DFT results

r2SCAN+rVV10 gives NiCp2 adsorbed on bare RuAl(110) (coverage 1.00 × 10¹⁴ cm⁻², molecular state) (remark: partly dissociated, with a bond stretched by over 18%) a largest-magnitude change in C-C bond length on adsorption (signed) of 0.175 Å and a largest C-H bond length change upon adsorption of 0.097 Å.